Calculated properties

When CaRuGa in P4/nmm is calculated with DFT (r2SCAN), the number of 4d electrons per ruthenium atom in filled states is 7.7, the occupied Ru 4d band centre relative to EF is -1.68 eV, the number of 4s electrons per gallium atom in filled states is 1.3, the occupied Ga 4s band centre relative to EF is -6.49 eV, the number of 4p electrons per gallium atom in filled states is 2.4 and the occupied Ga 4p band centre relative to EF is -2.38 eV.

We ran DFT (r2SCAN) on Y2AuZn3Al4 in P-4m2 and found that its number of 4d electrons per yttrium atom in filled states is 2.3, its occupied Y 4d band centre relative to EF is -2.11 eV, its number of 5d electrons per gold atom in filled states is 9.6, its occupied Au 5d band centre relative to EF is -5.57 eV, its number of 3d electrons per zinc atom in filled states is 9.9 and its occupied Zn 3d band centre relative to EF is -7.80 eV.

When CaAg2F12 in P-4m2 is calculated with r²SCAN+rVV10, the number of 4d electrons per silver atom in filled states is 8.3, the centroid of the occupied Ag 4d PDOS (E_VBM = 0) is -5.42 eV, the number of 2p electrons per fluorine atom in filled states is 5.5 and the centroid of the occupied F 2p PDOS (E_VBM = 0) is -1.69 eV.

When C10H6ClNO in P2_1/c is calculated with r²SCAN+rVV10, the number of 2p electrons per nitrogen atom in filled states is 3.5, the centroid of the occupied N 2p PDOS (E_VBM = 0) is -3.49 eV, the number of 3p electrons per chlorine atom in filled states is 5.1 and the centroid of the occupied Cl 3p PDOS (E_VBM = 0) is -3.16 eV.

When C4H8BNaO4 in C2/c is calculated with r²SCAN+rVV10, the number of 2p electrons per oxygen atom in filled states is 4.7 and the centroid of the occupied O 2p PDOS (E_VBM = 0) is -3.48 eV.

We ran DFT (r2SCAN) on Sc12FeIn3 in Cmmm and found that its number of 3d electrons per scandium atom in filled states is 1.9, its occupied Sc 3d band centre relative to EF is -1.09 eV, its number of 3d electrons per iron atom in filled states is 6.5, its occupied Fe 3d band centre relative to EF is -2.87 eV, its number of 5s electrons per indium atom in filled states is 1.3 and its occupied In 5s band centre relative to EF is -5.88 eV.

When BaCuF5 in Immm is calculated with DFT (r2SCAN), the number of 5p electrons per barium atom in filled states is 6.0, the centroid of the occupied Ba 5p PDOS (E_VBM = 0) is -10.16 eV, the number of 3d electrons per copper atom in filled states is 8.8, the centroid of the occupied Cu 3d PDOS (E_VBM = 0) is -3.35 eV, the number of 2p electrons per fluorine atom in filled states is 5.7 and the centroid of the occupied F 2p PDOS (E_VBM = 0) is -3.29 eV.

When CaLaCu in Cmcm is calculated with DFT (r2SCAN), the number of 5d electrons per lanthanum atom in filled states is 2.6, the occupied La 5d band centre relative to EF is -1.53 eV, the number of 4f electrons per lanthanum atom in filled states is 0.1, the occupied La 4f band centre relative to EF is -1.49 eV, the number of 3d electrons per copper atom in filled states is 9.7 and the occupied Cu 3d band centre relative to EF is -3.28 eV.

When In2HfF6 in P-3m1 is calculated with r²SCAN+rVV10, the number of 5s electrons per indium atom in filled states is 1.5, the centroid of the occupied In 5s PDOS (E_VBM = 0) is -3.30 eV, the number of 5p electrons per indium atom in filled states is 0.8, the centroid of the occupied In 5p PDOS (E_VBM = 0) is -4.18 eV, the number of 5d electrons per hafnium atom in filled states is 1.4 and the centroid of the occupied Hf 5d PDOS (E_VBM = 0) is -7.10 eV.

When Rh2Te in P-62m is calculated with DFT (r2SCAN), the number of 4d electrons per rhodium atom in filled states is 8.5, the occupied Rh 4d band centre relative to EF is -2.22 eV, the number of 5s electrons per tellurium atom in filled states is 1.6, the occupied Te 5s band centre relative to EF is -13.21 eV, the number of 5p electrons per tellurium atom in filled states is 3.8 and the occupied Te 5p band centre relative to EF is -5.56 eV.

When NiMnAsO6 in P-31c is calculated with r²SCAN+U, the number of 3d electrons per nickel atom in filled states is 8.1, the occupied Ni 3d band centre relative to EF is -2.84 eV, the number of 3d electrons per manganese atom in filled states is 4.8, the occupied Mn 3d band centre relative to EF is -4.16 eV, the number of 4s electrons per arsenic atom in filled states is 0.6 and the occupied As 4s band centre relative to EF is -9.63 eV.

When Ca6N2Te3 in R-3c is calculated with r²SCAN+rVV10, the number of 2p electrons per nitrogen atom in filled states is 4.9, the centroid of the occupied N 2p PDOS (E_VBM = 0) is -1.10 eV, the number of 5s electrons per tellurium atom in filled states is 1.8, the centroid of the occupied Te 5s PDOS (E_VBM = 0) is -10.77 eV, the number of 5p electrons per tellurium atom in filled states is 5.4 and the centroid of the occupied Te 5p PDOS (E_VBM = 0) is -2.38 eV.

When CoCrN2 in R3m is calculated with DFT (r2SCAN), the number of 3d electrons per cobalt atom in filled states is 7.4, the occupied Co 3d band centre relative to EF is -2.56 eV, the number of 3d electrons per chromium atom in filled states is 4.4, the occupied Cr 3d band centre relative to EF is -3.07 eV, the number of 2p electrons per nitrogen atom in filled states is 4.2 and the occupied N 2p band centre relative to EF is -5.04 eV.

We ran DFT (r2SCAN) on La2Ru2Ge2B in C2/m and found that its number of 4s electrons per germanium atom in filled states is 1.4, its occupied Ge 4s band centre relative to EF is -8.83 eV, its number of 4p electrons per germanium atom in filled states is 2.7, its occupied Ge 4p band centre relative to EF is -2.85 eV, its number of 2p electrons per boron atom in filled states is 2.2 and its occupied B 2p band centre relative to EF is -2.87 eV.

We ran DFT (r2SCAN) on Ni8Zn2In in C2/m and found that its number of 5p electrons per indium atom in filled states is 2.7 and its occupied In 5p band centre relative to EF is -4.06 eV.

When Bi4In9Ga3S24 in Pm is calculated with r²SCAN+rVV10, the number of 6s electrons per bismuth atom in filled states is 1.9, the centroid of the occupied Bi 6s PDOS (E_VBM = 0) is -9.70 eV, the number of 6p electrons per bismuth atom in filled states is 2.2, the number of 5s electrons per indium atom in filled states is 0.9, the centroid of the occupied In 5s PDOS (E_VBM = 0) is -5.81 eV and the number of 5p electrons per indium atom in filled states is 1.6.